r²SCAN+rVV10 run on K2SrCeSe4 (P2/m), at 600 K finished: phononic part of the thermal conductivity for heat flow along the crystallographic a axis = 1.7 W/m-K, lattice thermal conductivity κl in the b direction = 2.1 W/m-K, lattice thermal conductivity along [001] = 1.0 W/m-K